Calculated properties

SiO₂ in non-crystalline form, one Kr atom, diffusion bottleneck of a single cell, in an Si8O8 ring, centered 2.05 Å from the closest atom of the guest-free glass, closest contact d(Kr–O) = 2.69 Å; transition-state theory on r²SCAN+rVV10 (remark: not checked against measurements; a learned potential made the glass; uncertain by an order of magnitude or more); decimal logarithm of the permeability P (mol m⁻¹ s⁻¹ Pa⁻¹) of that simulation cell in the dilute-gas limit at 200 °C -31.9; decimal logarithm of the permeability P (mol m⁻¹ s⁻¹ Pa⁻¹) of that simulation cell in the dilute-gas limit at 400 °C -26.7; decimal logarithm of the permeability P (mol m⁻¹ s⁻¹ Pa⁻¹) of that simulation cell in the dilute-gas limit at 900 °C -21.4